First-principles data

With DFT (r2SCAN), we obtain for Mo6Fe7 mu phase(10-14) surface a surface formation energy of 2.84 J/m².
With r2SCAN+rVV10, we obtain for MgHgCd2S4(101) surface in I-42m, tetragonal a surface formation energy of 0.72 J/m².
With DFT (r2SCAN), we obtain for ZnNi2O4(121) surface in I4_1/a, tetragonal a surface formation energy of 1.42 J/m².
Calculations on tetrasodium orthosilicate(101) surface in P-1, triclinic with DFT (r2SCAN) yield a surface formation energy of 0.60 J/m².
Calculations on Ra4Ta4O11(001) surface in P4/mmm, tetragonal with DFT (r2SCAN) yield a surface formation energy of 1.02 J/m².
With DFT (r2SCAN), we obtain for the (10-1) surface of Mg5P8 in C2/m a surface formation energy of 0.68 J/m².
Calculations on Zr2MnFe3(11-23) surface in R-3m, rhombohedral with DFT (r2SCAN) yield a surface formation energy of 2.29 J/m².
With DFT (r2SCAN), we obtain for CePd2GaSi(100) surface in P4/nmm, tetragonal a surface formation energy of 1.31 J/m².
With DFT (r2SCAN), we obtain for Zr2Co2Zn(001) surface in P4/mbm, tetragonal a surface formation energy of 1.82 J/m².
With DFT (r2SCAN), we obtain for half-Heusler ZrIrAs(111) surface (remark: may be polar) a surface formation energy of 1.79 J/m².
With DFT (r2SCAN), we obtain for Ti8C3N2(20-1) surface in C2/m, monoclinic a surface formation energy of 1.99 J/m².
With r2SCAN+U, we obtain for CsCrF4(20-21) surface in P-62m, hexagonal a surface formation energy of 0.47 J/m².
Calculations on sodium thiophosphate(100) surface in I-43m, cubic with r2SCAN+rVV10 yield a surface formation energy of 0.43 J/m².
Calculations on Al3BC(20-21) surface in P6_3/mmc, hexagonal with DFT (r2SCAN) (remark: may be polar) yield a surface formation energy of 1.98 J/m².
With DFT (r2SCAN), we obtain for TmCoGa3(100) surface in Pnma, orthorhombic a surface formation energy of 1.38 J/m².
With DFT (r2SCAN), we obtain for Th3AlC3(111) surface in P4/mmm, tetragonal a surface formation energy of 1.27 J/m².
Calculations on the (112) surface of BaMg4Si3 in P4/mmm with DFT (r2SCAN) yield a surface formation energy of 0.88 J/m².
Calculations on the (010) surface of KMgPO4·H2O in Pmn21 with r2SCAN+rVV10 yield a surface formation energy of 0.54 J/m².
Calculations on the (001) surface of MnNi2 in I41/amd with DFT (r2SCAN) yield a surface formation energy of 2.11 J/m².
Calculations on Bi3SbS6(100) surface in P2_1/m, monoclinic with r2SCAN+rVV10 yield a surface formation energy of 0.28 J/m².
With r2SCAN+rVV10, we obtain for InSbTe3(0001) surface in R3m, rhombohedral a surface formation energy of 0.17 J/m².
With DFT (r2SCAN), we obtain for Rb2VO3(001) surface in Cmcm, orthorhombic a surface formation energy of 0.37 J/m².
Calculations on Pt7InSi2(001) surface in I4/mmm, tetragonal with DFT (r2SCAN) yield a surface formation energy of 1.61 J/m².
With r2SCAN+rVV10, we obtain for cubic strontium chloride(331) surface a surface formation energy of 0.38 J/m².